We ran harmonic transition-state theory on rev-vdW-DF2 on the reaction MoF6* + H* → MoF5* + HF* on Si-terminated Mo3Si(110) precovered with 14.8 H per nm² (supercell area of 1.35 nm²) (remark: this method missed its lab check on clean surfaces' barriers; the layer rearranges into a higher form than its reference, and a lower one may exist; may be too fast, as any rise to the separated fragments isn't counted) and found that its log10 of the forward rate constant in s⁻¹ at 200 °C, per site at unit coverages is -6.1, its log10 of the forward rate constant in s⁻¹ at 300 °C, per site at unit coverages is -2.8 and its log10 of the forward rate constant in s⁻¹ at 400 °C, per site at unit coverages is -0.5.

We ran r2SCAN meta-GGA on PtAl2 (space group Fm-3m) (fluorite-type structure, under a constant hydrostatic pressure of 4 GPa, in shear on (001) along [110], other stresses relaxed, stress and strain counted from the hydrostatic state) (remark: past the first instability in r2SCAN) and found that its strain enthalpy ΔH at shear strain γ = 10.5% is 28.1 meV atom⁻¹, its strain enthalpy ΔH at shear strain γ = 14% is 48.4 meV atom⁻¹, its strain enthalpy ΔH at shear strain γ = 17.5% is 72.5 meV atom⁻¹, its strain enthalpy ΔH at shear strain γ = 21% is 99.3 meV atom⁻¹, its strain enthalpy ΔH at shear strain γ = 24.5% is 129.7 meV atom⁻¹ and its strain enthalpy ΔH at shear strain γ = 28% is 163.0 meV atom⁻¹.

When an In atom (bonded to 5 O; 2.66 Å from the defect) at interstitial H (charge +1; as a hydroxyl; nearest metals In at 2.5 Å, In at 2.6 Å, In at 2.7 Å, In at 2.8 Å and In at 2.9 Å) in amorphous In2O3 is calculated with r2SCAN meta-GGA (remark: not checked against measurements; a learned potential made the glass; without the cell's charged background, about 0.2 eV higher per unit of positive charge; with the core hole its sign may differ), the In 1s binding energy shift in the initial-state approximation, relative to the In mean in the pristine film is 0.38 eV and the initial-state In 1s core-level binding energy shift relative to the same atom in the defect-free structure is 0.20 eV.

We ran RPBE on rescaled r²SCAN geometries on a free-standing 2.97 nm thick (110) film of AuAl2 (space group Fm-3m) (14 atomic layers, 300 K, current along [1-10]) (remark: not checked against measurements) and found that its ballistic Landauer conductance per unit width at μ − EF = -0.2 eV is 24.8 G₀/nm, its ballistic Landauer conductance per unit width at μ − EF = -0.1 eV is 24.6 G₀/nm, its ballistic Landauer conductance per unit width at μ − EF = +0.1 eV is 23.9 G₀/nm and its ballistic Landauer conductance per unit width at μ − EF = +0.2 eV is 22.1 G₀/nm.

When the sublimation Al2(C8H15N2)2(Et)4(s) → Al2(C8H15N2)2(Et)4(g) (C8H15N2 has SMILES CCC(C)N=C1CCC[N-]1) (2 formula units per primitive cell of the P21/c molecular crystal) is calculated with rev-vdW-DF2 (remark: this method missed its lab check on differences between like compounds; probably too high, as the crystal has no thermal expansion or disorder), the ΔS_subl (T = 298 K, P = 1 bar) is 254 J/(mol K).

When the reaction chd* → cyclo[CH2CHCHCHCHCH]* + H* on Mo(110) precovered with 2.3 (Cp) per nm² (1.75 nm² cell, chd: 1,3-cyclohexadiene) is calculated with r²SCAN+rVV10//rev-vdW-DF2 (remark: the same calculation in rev-vdW-DF2 missed its lab check on clean surfaces' barriers), the activation energy from the adsorbed reactant is 0.21 eV.

We ran HSE06 ΔSCF on r²SCAN geometries on a Ga atom (neighbours O at 1.87, 1.90, 2.04 and 2.04 Å; H at 1.66 Å; nearest metal Zn at 2.96 Å; 1.66 Å from the defect) at interstitial H (charge -1; as H on metal; nearest metals Ga at 1.7 Å, Zn at 1.7 Å, Ga at 2.6 Å, Zn at 2.9 Å and Zn at 3.3 Å) in amorphous GaZnO_x (Ga/Zn = 1/2) (remark: not checked against measurements; a learned potential made the glass; usually not the lowest form at this charge; without the cell's charged background, about 0.2 eV higher per unit of positive charge) and found that its XPS chemical shift ΔEb of the Ga 2p level relative to its mean in the defect-free film is 0.14 eV.

When a Zn atom (neighbours O at 1.92, 2.00, 2.04 and 2.12 Å; nearest metal Ga at 3.08 Å; 2.84 Å from the defect) at interstitial H (charge +1; as a hydroxyl; nearest metals Ga at 2.3 Å, Zn at 2.4 Å, Zn at 2.8 Å, Ga at 3.0 Å and Ga at 3.3 Å) in amorphous GaZnO_x (Ga/Zn = 5/1) is calculated with r2SCAN meta-GGA (remark: such values missed their lab check; a learned potential made the glass), the ⁶⁷Zn quadrupole coupling constant (C_Q) is -25.5 MHz and the η (EFG) is 0.74.

We ran rev-vdW-DF2 on the band of the symmetric Si-N stretch of NH bonded to two Si (mixed with the rock of CH3 bonded to Si; symmetric Si-C stretch of CH3 bonded to Si; one mode per cell) at the reacting site after the step N-H* + SiMe3Cl → N-SiMe2Cl* + CH4 on β-Si3N4(0001) with NH2 and NH coverages of 6.0 and 6.0 nm⁻² (1.5 nm² surface cell) (remark: the product may have lower forms) and found that its mean bond distance of the stretching bonds is 1.725 Å.

We ran LAK on r²SCAN geometries on an O atom (bonded to 2 Ga and 2 Zn; to 2 Ga and 1 Zn without the defect; 3.00 Å from the defect) at an O vacancy (charge +2; the missing O was bonded to 2 Ga and 1 Zn; nearest metals Ga at 2.0 Å, Ga at 2.1 Å, Zn at 2.1 Å, Ga at 2.2 Å and Ga at 3.2 Å) in amorphous Ga-Zn oxide (Ga:Zn = 1:1) (remark: such values missed their lab check; a learned potential made the glass; includes a lasting rearrangement of the glass) and found that its NQCC C_Q for ¹⁷O is 3.30 MHz.

We ran rev-vdW-DF2//r²SCAN+rVV10 on the reaction O(g) → O(surface) on 3.7 O/nm² adsorbed on the initially bare 4H-SiC (11-20) surface (1.07 nm² supercell) (remark: r2SCAN+rVV10 missed its lab check on metals; a lower structure may exist; a rebuilt layer, which a real surface needn't reach) and found that its mean energy of reaction for building up this coverage from zero is -7.11 eV.

When the O atom (of those within 4 Å) whose 1s level changes most at an O vacancy (charge +2) in amorphous InGaO_x (In/Ga = 1/2) is calculated with LAK with a full core hole on r²SCAN geometries (remark: such values missed their lab check; a learned potential made the glass; some sites include a lasting rearrangement of the glass), the O K-edge absorption centroid shift relative to the same atom without the defect, averaged over the 6 sites coordinated by 2 In and 2 Ga is -0.24 eV and the O K-edge absorption centroid shift relative to the same atom without the defect, averaged over the 16 sites coordinated by 1 In and 2 Ga is -0.15 eV.